hybrid DFT (HSE06) gives ZrMnCoGe [F-43m] a lowest zone-centre optic mode frequency (negative when imaginary) of 201.4 cm⁻¹.

DFT (r2SCAN) predicts that Cu2Ag5 [C2/m, No. 12] (using the Pt2Ag5 cell parameters) has a lowest zone-centre optic mode frequency (negative when imaginary) of 56.14 cm⁻¹.

EAM (force field) gives MoPt2Au [P4/mmm, No. 123] (using the MoPt2Cu cell parameters) a lowest zone-centre optic mode frequency (negative when imaginary) of 84.09 cm⁻¹.

DFT (r2SCAN) predicts that LaCr2Si2C [P4/mmm] (+0.5% uniaxial strain along [001]) has a lowest zone-centre optic mode frequency (negative when imaginary) of 160.5 cm⁻¹.

DFT (PBEsol) predicts that BaCaCuAg [Amm2, No. 38] has a lowest zone-centre optic mode frequency (negative when imaginary) of 77.13 cm⁻¹, an electron-phonon coupling parameter of 0.310 and an electron mean free path λ (300 K) of 7.497 nm.

DFT (r2SCAN) gives SrPbCdO2ICl [Cm, No. 8] a lowest zone-centre optic mode frequency (negative when imaginary) of 50.93 cm⁻¹, an average ε∞ of 4.249 and a static refractive index n(0) averaged over directions of 2.061.

r²SCAN+rVV10 gives WSnS2Se2 [R3m, No. 160] a lowest zone-centre optic mode frequency (negative when imaginary) of -39.05 cm⁻¹.

DFT (PBEsol) gives Ti3Zn2Ga [P4/mmm, No. 123] (under biaxial strain of +1.5% in the (001) plane) a lowest zone-centre optic mode frequency (negative when imaginary) of 108.8 cm⁻¹.